Calculated properties

trigonal Mn2O6Zr in P-31m, #162, at 2.5 GPa | r2SCAN0 (remark: not the ground state) | net spin moment 0.67 μB/atom
cubic AlBa2O6Ru in Fm-3m, #225, under +4.5% shear between [110] and [001] | r2SCAN+D3(BJ)-ATM (remark: not the ground state) | net spin moment 0.30 μB/atom
MnRh2Al3 in P4/mmm, +3% biaxial strain in the (110) plane, other dimensions held | HSE06 (remark: doubtful: the cells may be in different spin or electronic states, so their differences needn't come from the stated change) | net spin moment 0.57 μB/atom
orthorhombic ordered Co2Si0.5Ge0.5 in Imma, #74 | HSE06 | net spin moment 1.16 μB/atom
Fe2Si in P-3m1, -0.5% biaxial strain in the (0001) plane | PBEsol | net spin moment 0.67 μB/atom
rhombohedral Br6MnPt in R-3, #148 | LDA | net spin moment 0.00 μB/atom
trigonal C3CrSiTa in P3m1, #156, in the TaMoSiC3 lattice | LAK | net spin moment 0.46 μB/atom
triclinic AgInMnS3 in P1, #1, +2% equibiaxial strain in (001) | Hartree-Fock | net spin moment 0.00 μB/atom
hexagonal Fe3Mn in P63/mmc, #194 | LDA | net spin moment 2.78 μB/atom
orthorhombic copper germanate, -1% equibiaxial strain in (001) | r2SCAN+D3(BJ) (remark: not the ground state) | net spin moment 0.20 μB/atom
trigonal PtS3SeTi in P3m1, #156 | r2SCAN+D3(BJ) | net spin moment 0.05 μB/atom
L12 Ni3Fe in Pm-3m | HISS | net spin moment 1.52 μB/atom; vs experiment: saturation moment per atom 1.2 μB (Cu3Au type, 0 K, ordered state)